* tetragonal W-Co-Pt compound WCoPt₂ (I4/mmm, No. 139): BEEF-vdW total magnetic moment per atom 0.18 μB per atom
* CeCuOTe (P4/nmm): PBEsol total magnetic moment per atom 0.25 μB per atom
* tetragonal strontium cobalt platinum oxide (Sr₂CoPtO₆) (I4/m, No. 87), (100)-oriented surface, 5.2 Å film: HISS total magnetic moment per atom 0.30 μB per atom
* tetragonal Co-Pt-Ni compound Co₄Pt₅Ni(110) surface (P4/mmm, No. 123), 3.8 Å film: PBEsol total magnetic moment per atom 1.13 μB per atom
* hexagonal Fe-Ga-Al compound FeGa₂Al₆(101̄0) surface (P6̄2m, No. 189), 18.2 Å film: WC total magnetic moment per atom 0.05 μB per atom
* TaCrMo4C4 (P2/m): HSE12 total magnetic moment per atom 0.21 μB per atom
* cubic barium calcium iron oxide (Ba₂CaFeO₆) (Fm3̄m, No. 225), (110)-oriented surface, 5.8 Å film: r2SCAN total magnetic moment per atom 0.23 μB per atom
* hexagonal magnesium nickel oxide (MgNiO₂) (P6̄m2, No. 187): PBEsol total magnetic moment per atom 0.11 μB per atom